First-principles data

r2SCAN + spin-orbit coupling predicts that electrons in YInF6 (Fm-3m) has a (PF/τ)_max (300 K) of 3.4 ×10¹⁰ W/(m K² s), a (PF/τ)_max (600 K) of 9.2 ×10¹⁰ W/(m K² s) and a (PF/τ)_max (900 K) of 16 ×10¹⁰ W/(m K² s).

HSE06 + spin-orbit coupling gives holes in Ag2GeHgS4 (Pc, No. 7) a (PF/τ)_max (300 K) of 8.5 ×10¹⁰ W/(m K² s), a (PF/τ)_max (600 K) of 24 ×10¹⁰ W/(m K² s) and a (PF/τ)_max (900 K) of 36 ×10¹⁰ W/(m K² s).

HSE06 + spin-orbit coupling predicts that holes in anatase TiO2 (I41/amd) has a (PF/τ)_max (300 K) of 21 ×10¹⁰ W/(m K² s), a (PF/τ)_max (600 K) of 57 ×10¹⁰ W/(m K² s) and a (PF/τ)_max (900 K) of 84 ×10¹⁰ W/(m K² s).

r2SCAN + spin-orbit coupling predicts that holes in Br2Li5N (Immm, No. 71) (remark: The holes are so heavy that they may hop rather than move in bands, which the calculation assumes) has a (PF/τ)_max (300 K) of 17 ×10¹⁰ W/(m K² s), a (PF/τ)_max (600 K) of 21 ×10¹⁰ W/(m K² s) and a (PF/τ)_max (900 K) of 21 ×10¹⁰ W/(m K² s).

HSE06 + spin-orbit coupling gives electrons in potassium sulfate (K2SO4) (Pnma, No. 62) a (PF/τ)_max (300 K) of 3.0 ×10¹⁰ W/(m K² s), a (PF/τ)_max (600 K) of 8.3 ×10¹⁰ W/(m K² s) and a (PF/τ)_max (900 K) of 15 ×10¹⁰ W/(m K² s).

HSE06 + spin-orbit coupling predicts that electrons in CdO6Pb2U (P21/c, No. 14) (remark: The electrons are so heavy that they may hop rather than move in bands, which the calculation assumes) has a (PF/τ)_max (300 K) of 5.4 ×10¹⁰ W/(m K² s), a (PF/τ)_max (600 K) of 5.5 ×10¹⁰ W/(m K² s) and a (PF/τ)_max (900 K) of 4.6 ×10¹⁰ W/(m K² s).

HSE06 + spin-orbit coupling predicts that holes in MgN2Zn2 (P-3m1, No. 164) has a (PF/τ)_max (300 K) of 10 ×10¹⁰ W/(m K² s), a (PF/τ)_max (600 K) of 33 ×10¹⁰ W/(m K² s) and a (PF/τ)_max (900 K) of 61 ×10¹⁰ W/(m K² s).

r2SCAN + spin-orbit coupling predicts that holes in γ-tellurium dioxide has a (PF/τ)_max (300 K) of 12 ×10¹⁰ W/(m K² s), a (PF/τ)_max (600 K) of 25 ×10¹⁰ W/(m K² s) and a (PF/τ)_max (900 K) of 32 ×10¹⁰ W/(m K² s).

HSE06 + spin-orbit coupling gives electrons in Sr2Cu2ZnO2Se2 (I4/mmm) a (PF/τ)_max (300 K) of 1.8 ×10¹⁰ W/(m K² s), a (PF/τ)_max (600 K) of 4.9 ×10¹⁰ W/(m K² s) and a (PF/τ)_max (900 K) of 8.7 ×10¹⁰ W/(m K² s).

HSE06 + spin-orbit coupling gives electrons in CdPo (F-43m) a (PF/τ)_max (300 K) of 0.89 ×10¹⁰ W/(m K² s), a (PF/τ)_max (600 K) of 2.5 ×10¹⁰ W/(m K² s) and a (PF/τ)_max (900 K) of 5.1 ×10¹⁰ W/(m K² s).

HSE06 + spin-orbit coupling predicts that electrons in AuPS4 (P-1, No. 2) has a (PF/τ)_max (300 K) of 7.3 ×10¹⁰ W/(m K² s), a (PF/τ)_max (600 K) of 18 ×10¹⁰ W/(m K² s) and a (PF/τ)_max (900 K) of 25 ×10¹⁰ W/(m K² s).

HSE06 + spin-orbit coupling predicts that electrons in orthorhombic silicon diselenide has a (PF/τ)_max (300 K) of 3.9 ×10¹⁰ W/(m K² s), a (PF/τ)_max (600 K) of 11 ×10¹⁰ W/(m K² s) and a (PF/τ)_max (900 K) of 23 ×10¹⁰ W/(m K² s).

r2SCAN + spin-orbit coupling gives electrons in BHNa2O3 (Pnma, No. 62) a (PF/τ)_max (300 K) of 3.1 ×10¹⁰ W/(m K² s), a (PF/τ)_max (600 K) of 8.6 ×10¹⁰ W/(m K² s) and a (PF/τ)_max (900 K) of 16 ×10¹⁰ W/(m K² s).

r2SCAN + spin-orbit coupling gives electrons in Ca4S5Sn (I4, No. 79) a (PF/τ)_max (300 K) of 31 ×10¹⁰ W/(m K² s), a (PF/τ)_max (600 K) of 73 ×10¹⁰ W/(m K² s) and a (PF/τ)_max (900 K) of 110 ×10¹⁰ W/(m K² s).

HSE06 + spin-orbit coupling predicts that electrons in Bi3NbO7 (P-1) has a (PF/τ)_max (300 K) of 14 ×10¹⁰ W/(m K² s), a (PF/τ)_max (600 K) of 17 ×10¹⁰ W/(m K² s) and a (PF/τ)_max (900 K) of 16 ×10¹⁰ W/(m K² s).

HSE06 + spin-orbit coupling gives electrons in Mg2P2Se6 (R-3) a (PF/τ)_max (300 K) of 17 ×10¹⁰ W/(m K² s), a (PF/τ)_max (600 K) of 36 ×10¹⁰ W/(m K² s) and a (PF/τ)_max (900 K) of 62 ×10¹⁰ W/(m K² s).

HSE06 + spin-orbit coupling predicts that holes in barium metavanadate (BaV2O6) (C222, No. 21) has a (PF/τ)_max (300 K) of 7.1 ×10¹⁰ W/(m K² s), a (PF/τ)_max (600 K) of 8.9 ×10¹⁰ W/(m K² s) and a (PF/τ)_max (900 K) of 9.0 ×10¹⁰ W/(m K² s).

HSE06 + spin-orbit coupling predicts that holes in silver thioarsenate (Ag3AsS4) (P-43n, No. 218) has a (PF/τ)_max (300 K) of 26 ×10¹⁰ W/(m K² s), a (PF/τ)_max (600 K) of 50 ×10¹⁰ W/(m K² s) and a (PF/τ)_max (900 K) of 61 ×10¹⁰ W/(m K² s).

r2SCAN + spin-orbit coupling gives holes in marcasite-type As2Os (remark: The undoped crystal's own electrons and holes change the coefficient by 10 μV/K or more up to 10¹⁸ per cm³ at 600 K and up to 10¹⁹ at 900 K, and the second set's often at heavier doping and lower temperature too. Those values, of which some even have their sign reversed, hang on the gap, and on giving electrons and holes the same relaxation time. r2SCAN usually makes a gap too narrow. HSE06 gives these bands a gap of 1.20 eV) a (PF/τ)_max (300 K) of 17 ×10¹⁰ W/(m K² s), a (PF/τ)_max (600 K) of 40 ×10¹⁰ W/(m K² s) and a (PF/τ)_max (900 K) of 61 ×10¹⁰ W/(m K² s).

r2SCAN + spin-orbit coupling predicts that holes in LaN4Sr2Ta (Pmn21, No. 31) has a (PF/τ)_max (300 K) of 8.3 ×10¹⁰ W/(m K² s), a (PF/τ)_max (600 K) of 16 ×10¹⁰ W/(m K² s) and a (PF/τ)_max (900 K) of 22 ×10¹⁰ W/(m K² s).

r2SCAN + spin-orbit coupling gives holes in Ag2TiF6 (P-31m) (remark: The holes are so heavy that they may hop rather than move in bands, which the calculation assumes) a (PF/τ)_max (300 K) of 14 ×10¹⁰ W/(m K² s), a (PF/τ)_max (600 K) of 12 ×10¹⁰ W/(m K² s) and a (PF/τ)_max (900 K) of 10 ×10¹⁰ W/(m K² s).

r2SCAN + spin-orbit coupling predicts that holes in BeSnAsP (Cc) (remark: The undoped crystal's own electrons and holes change the coefficient by 10 μV/K or more up to 10¹⁸ per cm³ at 900 K, and the second set's often at heavier doping and lower temperature too. Those values hang on the gap, and on giving electrons and holes the same relaxation time. r2SCAN usually makes a gap too narrow. HSE06 gives these bands a gap of 1.34 eV) has a highest power factor normalised by the relaxation time at 300 K with a Seebeck coefficient of magnitude no less than 100 microvolts per K of 6.2 ×10¹⁰ W/(m K² s) and a highest power factor normalised by the relaxation time at 600 K with a Seebeck coefficient of magnitude no less than 100 microvolts per K of 25 ×10¹⁰ W/(m K² s).

HSE06 + spin-orbit coupling gives electrons in CaMg2Sb2 (P-3m1, No. 164) a (PF/τ)_max (300 K) of 14 ×10¹⁰ W/(m K² s), a (PF/τ)_max (600 K) of 41 ×10¹⁰ W/(m K² s) and a (PF/τ)_max (900 K) of 69 ×10¹⁰ W/(m K² s).

r2SCAN + spin-orbit coupling predicts that electrons in SiTe2 (I-42d) (remark: The undoped crystal's own electrons and holes change the coefficient by 10 μV/K or more up to 10¹⁸ per cm³ at 900 K, and the second set's often at heavier doping and lower temperature too. Those values hang on the gap, and on giving electrons and holes the same relaxation time. r2SCAN usually makes a gap too narrow. HSE06 gives these bands a gap of 1.35 eV) has a (PF/τ)_max (300 K) of 5.8 ×10¹⁰ W/(m K² s), a (PF/τ)_max (600 K) of 16 ×10¹⁰ W/(m K² s) and a (PF/τ)_max (900 K) of 27 ×10¹⁰ W/(m K² s).